Q: What does PBEsol + dilute-defect thermodynamics with r2SCAN vibrations give for the point defect V_Zr in zirconium trialuminide in Pm-3m (remark: the same calculation in r2SCAN missed its lab check on diffusion in compounds)?
A: The log₁₀ of the thermal-equilibrium defect concentration per lattice site at 400 °C at exact stoichiometry is -5.9, the log10 of the equilibrium defect concentration per lattice site at 400 °C with 0.2 at.% excess Al is -2.6 and the log10 of the equilibrium defect concentration per lattice site at 400 °C with 0.2 at.% excess Zr is -8.5.

Q: What does PBE0-D3(BJ)//ωB97X-D3(BJ) give for the gas-phase ion-pair formation e⁻ + TiMe3 → TiMe2⁺ + CH3⁻ + e⁻ (remark: not checked against measurements)?
A: The thermodynamic threshold (T = 0 K) is 9.42 eV.

Task: estimate the r2SCAN+rVV10 result for the etch step *RuOF + *F → RuOF2(g) (the Ru is an adatom, and takes F from the terrace) on Ru(0001) with 1.0 F per nm² on its terrace (1.01 nm² cell).
Answer: zero-point correction to the activation barrier 0.00 eV

Task: estimate the r2SCAN+rVV10 result for single iron adatom on suspended monolayer GaSe without defects (where the atom settles on the sheet) (remark: this method missed its lab check).
Answer: atom-to-midplane distance of the sheet 3.98 Å